We ran r²SCAN+D4 on BiCdO2Br (Amm2) and found that its theoretical density is 7.21 g/cm3 and its energy above the convex hull of competing phases is 14 meV atom⁻¹.

We ran r²SCAN+rVV10 on K2Zn(N3)N (Pbam) and found that its theoretical density is 2.57 g/cm3, its energy above the convex hull of competing phases is 100 meV atom⁻¹ and its cohesive energy is 3.38 eV per atom.

When La2GaAlN4 (I-4) is calculated with r2SCAN, the theoretical density is 6.25 g/cm3, the energy above the convex hull of competing phases is 161 meV atom⁻¹ and the cohesive energy is 5.38 eV per atom.

When CoNi3Si8 (Pm-3m) is calculated with r2SCAN, the theoretical density is 4.98 g/cm3, the energy above the convex hull of competing phases is -18 meV atom⁻¹, the cohesive energy is 5.07 eV per atom and the N(EF) is 0.14 per eV per atom.

When Cu3Pt3Ru4Ir2O24 (P2) is calculated with r2SCAN, the theoretical density is 8.66 g/cm3, the energy above the convex hull of competing phases is 34 meV atom⁻¹, the cohesive energy is 4.62 eV per atom and the N(EF) is 0.14 per eV per atom.

When Hf2ZnGeSb2 (P-4m2) is calculated with r2SCAN, the theoretical density is 9.73 g/cm3, the energy above the convex hull of competing phases is 144 meV atom⁻¹, the cohesive energy is 4.21 eV per atom and the N(EF) is 0.65 per eV per atom.

We ran r²SCAN+rVV10 on Zn2NiRe2TeO14 (P-31c) and found that its theoretical density is 6.05 g/cm3 and its energy above the convex hull of competing phases is 16 meV atom⁻¹.

When Ti2Mo2Tc (R-3m) is calculated with r2SCAN, the theoretical density is 8.33 g/cm3, the energy above the convex hull of competing phases is -22 meV atom⁻¹, the cohesive energy is 5.70 eV per atom and the N(EF) is 0.61 per eV per atom.